- O vacancy with 2 N in place of 2 O beside it near the interface of amorphous Al₂O₃ on amorphous InGaZn₄O₇, at a depth of 0.1 Å in amorphous Al₂O₃ from interface 1: HSE (remark: one site in one model; involves a charge at which two N have bonded as N2 or its anion; the defect moves or rebonds away from this site; this method missed its lab check) Fermi-contact term A_iso for N-14, atom of highest spin density, q = +5 11.1 MHz
- O vacancy with 2 N in place of 2 O beside it near the interface of Al2O3 on GaN(0001), Ga-face (0001) GaN/a-Al₂O₃ interface 1, 0.8 Å into the Al₂O₃: HSE (remark: one site in one model; involves a charge at which two N have bonded as N2 or its anion; the defect moves or rebonds away from this site; this method missed its lab check) Fermi-contact term A_iso for N-14, atom of highest spin density, q = +3 20.7 MHz
- O vacancy with added N near the Al₂SiO₅/GaN(0001) interface, Ga-face (0001) GaN/a-Al₂SiO₅ interface 1, 0.8 Å into the Al₂SiO₅: HSE (remark: one site in one model; this method missed its lab check) Fermi-contact term A_iso for N-14, atom of highest spin density, q = +2 43.6 MHz
- Si dangling bond with three N back-bonds and added SH near the Si₃N₄ interface on the polar faces of GaN, N-face (0001̄) GaN/a-Si₃N₄ interface 2, 5.1 Å into the Si₃N₄: HSE (remark: one site in one model; the defect moves or rebonds away from this site; this method missed its lab check) Fermi-contact term A_iso for N-14, atom of highest spin density, q = +1 28.9 MHz
- Al vacancy close to the SiO₂/Al₀.₂₅Ga₀.₇₅N interface for the two polar orientations of Al₀.₂₅Ga₀.₇₅N, 5.8 Å into the Al₀.₂₅Ga₀.₇₅N from interface 1, the metal face, (0001), of Al₀.₂₅Ga₀.₇₅N against SiO₂, site bonded to 4 N: HSE (remark: one site in one model; this method missed its lab check) Fermi-contact term A_iso for N-14, atom of highest spin density, q = -1 18.3 MHz
- N replacing O, plus added H, near the interface of an amorphous Al₂O₃ layer on amorphous InGa₃Zn₂O₈, at a depth of 2.5 Å in amorphous InGa₃Zn₂O₈ from interface 1: HSE (remark: one site in one model; the passivant doesn't stay bonded at the defect; this method missed its lab check) Fermi-contact term A_iso for N-14, atom of highest spin density, q = +4 30.0 MHz
- an O vacancy with added N near the interface of orthorhombic HfO2(100) on amorphous SiO2, 0.3 Å into the orthorhombic HfO2 from interface 1: HSE (remark: one site in one model; this method missed its lab check) Fermi-contact term A_iso for N-14, atom of highest spin density, q = 0 27.7 MHz
- N substituting for O near the a-Al₂O₃/a-In₃GaZn₂O₈ interface, distance to interface 1 = 6.9 Å, in a-In₃GaZn₂O₈, nearest neighbors 1 × Ga, 1 × In, 2 × Zn: HSE (remark: one site in one model; this method missed its lab check) Fermi-contact term A_iso for N-14, atom of highest spin density, q = +2 34.1 MHz